{"formula": "Ga3AlPSb3", "sg": "Pmm2", "xc": "r2SCAN", "formation energy per atom [eV/atom]": -0.3}
{"formula": "La2Ga3Ge", "sg": "Pmm2", "xc": "HSE06", "formation energy per atom [eV/atom]": -0.9}
{"formula": "AuO2Sc2", "sg": "I4/mmm, No. 139", "xc": "PBEsol", "ρλ figure of merit for basal-plane transport [10⁻¹⁶ Ω m²]": 13.84, "bulk resistivity × MFP, c direction [10⁻¹⁶ Ω m²]": 1028, "ν_H": 0.314, "longitudinal sound velocity v_l (polycrystalline) [km s⁻¹]": 4.905, "transverse acoustic velocity v_T in polycrystalline form [km s⁻¹]": 2.552, "Θ_D (elastic) [K]": 350.1}
{"formula": "Ti", "sg": "P6/mmm", "case": "-1.5% uniaxial strain along [0001]", "xc": "GFN1-xTB (tight binding)", "wavenumber of the lowest-lying optical phonon at the Brillouin zone centre (negative if imaginary) [cm⁻¹]": -54.20}